Calculated properties

- mercury nitride (HgN₂) [C2/m], 0.5 GPa: DFT (r2SCAN) computed VBM–CBM gap 0.55 eV
- simple cubic BaBiO₃, 6 GPa: HSE12s computed VBM–CBM gap 0.00 eV